Computed values

r2SCAN+rVV10 run on polar o-phase (Pca21) HfO₂ (011) film with 6 layers of metal ions and vacuum on both sides, polar axis c, with 3 H2O taken up on each face and 1 × (H⁺ taken off on the positive face and H⁺ added on the negative face) per 37 Å² cell (remark: not checked against measurements) finished: mean M–(μ_3-O) bond distance on the face with negative bound charge = 2.10 Å, average Bader charge of 3-fold cation-coordinated oxygen at the negatively polarized surface = -1.31 e, average cation–OH bond length for 1-fold coordinated OH on the negative polar surface = 2.07 Å, mean Bader charge of OH ligands bound to 1 cation on the face at the negative end of the polarization = -0.67 e, ⟨d(M–OH)⟩ for μ_2-OH on the P− face = 2.20 Å, mean net charge from Bader analysis of OH with 2 cation neighbours on the polarisation's negative face = -0.71 e
r2SCAN+rVV10 run on t-ZrO₂ (101) slab in vacuum (P42/nmc, 5 cation layers), indexed on a 3.6 × 3.6 × 5.2 Å cell, with 3 NH3 taken up on each face per 45 Å² cell (remark: not checked against measurements; it may have no barrier to the lower form; only metastable) finished: mean bond length of surface oxygen with 3 cation neighbours = 2.12 Å, average Bader charge of 3-fold coordinated surface O = -1.33 e, mean bond length of surface oxygen with 4 cation neighbours = 2.20 Å, average Bader charge of 4-fold coordinated surface O = -1.34 e, average metal–OH bond length of surface μ_2-OH = 2.22 Å, average q_Bader of surface OH bound to 2 cations = -0.74 e
r2SCAN+rVV10 run on polar o-phase (Pca21) Hf₀.₅Zr₀.₅O₂ (001) film with 4 layers of metal ions and vacuum on both sides, polar axis c, Hf and Zr in alternate planes, with 2 H2O taken up on each face and 1 × (H⁺ taken off on the positive face and H⁺ added on the negative face) per 26 Å² cell (remark: not checked against measurements) finished: mean M–(μ_3-O) bond distance on the face with negative bound charge = 2.10 Å, average Bader charge of 3-fold cation-coordinated oxygen at the negatively polarized surface = -1.31 e, mean M–(μ_4-O) bond distance on the face with negative bound charge = 2.19 Å, average Bader charge of 4-fold cation-coordinated oxygen at the negatively polarized surface = -1.34 e, average cation–OH bond length for 1-fold coordinated OH on the negative polar surface = 2.14 Å, mean Bader charge of OH ligands bound to 1 cation on the face at the negative end of the polarization = -0.69 e